Computed values

Al1 K1 S2 [P-4m2] / r²SCAN / atomic volume 26.0 Å³/atom
At1 Bi1 S1 [P21/m], [100] axis strained uniaxially by +3% / r²SCAN+D3(BJ) / atomic volume 37.0 Å³/atom
Ca3 Mg1 O4 [Cmmm], [001] axis strained uniaxially by +0.8% / BEEF-vdW / atomic volume 13.3 Å³/atom
Cu2 Mg1 Si1 Te4 [I-42m] / HSE06 (remark: doubtful) / m_e* 0.32 m_e
ordered In0.4Ga0.2Al0.4As [I-4m2] / LDA (remark: doubtful: it includes the strain energy of another functional's geometry) / formation energy -0.31 eV atom⁻¹
Ge1 Na1 P1 [P63mc] / PET-OMat-S (machine-learned potential) / lowest q = 0 optical phonon frequency ν_opt (minus sign if imaginary) 44.90 cm⁻¹ / mean κ_lat (T = 300 K) 4.129 W m⁻¹ K⁻¹ / lattice thermal conductivity perpendicular to the c axis at 300 K 5.364 W m⁻¹ K⁻¹ / κ_L,c(300 K) 1.659 W m⁻¹ K⁻¹ / mean κ_lat of the monoisotopic crystal at T = 300 K 4.264 W m⁻¹ K⁻¹
Ag1 Ga5 Ta2 [P4/mmm], fixed Ta2AgAl5 cell / r²SCAN / mean NN distance 2.751 Å / ⟨d⟩ from the Ga site to its 12 NNs 2.856 Å
Ca2 Cu2 Ga1 [C2/m] / r²SCAN+D4+SOC / theoretical VBM–CBM gap 0.00 eV
CdZn4SeTe4 [Imm2] / GGA-PBEsol / theoretical direct gap E_g,dir 0.987 eV
L21 Cu2ZnAl [Fm-3m] / GGA-PBEsol / atomic volume 12.5 Å³/atom
YCo2NiB [P4/mmm], on the lattice of YRh2NiB / r²SCAN+rVV10 / density of states within about 0.2 eV of the Fermi energy 0.469 states/eV per atom / degree of spin polarisation around E_F 14.36 % / largest local spin magnetic moment μ_spin 1.650 μB
TiV2Ru [F-43m], at 9 GPa / HISS / lowest q = 0 optical phonon frequency ν_opt (minus sign if imaginary) 217.6 cm⁻¹
Al1 Cd2 Cu1 S4 [I-4], fixed CuHg2AlS4 cell / B3PW91 / theoretical VBM–CBM gap 2.45 eV
ZrSn2Se6 [P-3m1], on the lattice of ZrPt2Se6 / r²SCAN+D3(BJ) / lowest q = 0 optical phonon frequency ν_opt (minus sign if imaginary) 36.85 cm⁻¹
zinc metagermanate [Amm2] / HSE06 / theoretical direct gap E_g,dir 3.376 eV
Sr2NiCu [Amm2] / HSE06 / lowest q = 0 optical phonon frequency ν_opt (minus sign if imaginary) 84.52 cm⁻¹
Ba2AgAu4As3 [P-4m2] / PET-OMAD-S (machine-learned potential) / atomic volume 22.7 Å³/atom
NbVO5 [P4/nmm] / TASK / theoretical VBM–CBM gap 2.54 eV
lithium hexafluorotitanate [P-31m] / r²SCAN+D3(BJ)-ATM / relative permittivity ε_r (electronic contribution, averaged over directions) 2.472 / n_∞ (orientational average) 1.572 / birefringence (n_e − n_o) 0.013
Mn3 Ni6 Pd1 Pt2 [C2/m] / GGA-PBEsol / bulk modulus B_0 209 GPa
NaAg3HfS4 [P-43m] / MVS / m_h* (harmonic average over directions) 0.823 m_e
In3As2 [P-3m1] / PBEsol+D3 (remark: doubtful: it includes the strain energy of another functional's geometry) / formation energy 0.01 eV atom⁻¹
Cu3 Ni1 [Fm-3m] / MS2 (remark: doubtful: it includes the strain energy of another functional's geometry) / formation energy 0.08 eV atom⁻¹
ZrTaC [R3m], on the lattice of TiTaC / r²SCAN / density of states within about 0.2 eV of the Fermi energy 0.563 states/eV per atom / average Fermi velocity 4.544 10⁵ m/s / direction-averaged Drude plasma frequency 5.297 eV / free-carrier plasma energy in the ab plane 5.107 eV / Drude plasma frequency for light polarized along c 5.657 eV / orientation-averaged ρλ product 9.733 10⁻¹⁶ Ω m²
ordered Ta0.5Nb0.5SiP [P4mm] / r²SCAN / e-ph resistivity at 300 K (I ∥ ab) 45.55 μΩ cm / 300 K lattice-scattering resistivity along c 58.79 μΩ cm / e-ph coupling constant 0.306 / electron MFP at 300 K 7.785 nm
Ti6Ga2O [Fm-3m] / GGA-PBEsol (remark: without LO-TO splitting) / highest Γ-point phonon frequency 517 cm⁻¹
CdSc3N [Pm-3m] / LDA / atomic volume 16.7 Å³/atom
Al1 Cu1 Ti2 [Amm2] / GGA-PBEsol / theoretical VBM–CBM gap 0.00 eV
Ag1 Al2 Cu1 O4 [P-6m2], -1.2% isotropic strain within the (0001) plane / LDA+U / lowest q = 0 optical phonon frequency ν_opt (minus sign if imaginary) 59.31 cm⁻¹ / relative permittivity ε_r (electronic contribution, averaged over directions) 5.425 / n_∞ (orientational average) 2.329 / birefringence (n_e − n_o) -0.165
HfZr3Ta2Nb2Ge4 [C2] / r²SCAN / atomic volume 18.5 Å³/atom
Ga2O3 [R3m], -0.5% biaxial strain in the (0001) plane / MACE-MPA-0 (machine-learned potential) / E_strain 0.723 meV atom⁻¹ / ⟨σ_∥⟩ (tension positive) -2.215 GPa
Sn5Se4Te [I4/mmm] / GGA-PBEsol / Voigt–Reuss–Hill shear modulus 28.08 GPa / VRH Young's modulus 71.67 GPa / elastic stiffness c11 89.60 GPa / elastic stiffness c12 59.77 GPa / elastic stiffness c13 9.80 GPa / elastic stiffness c33 142.4 GPa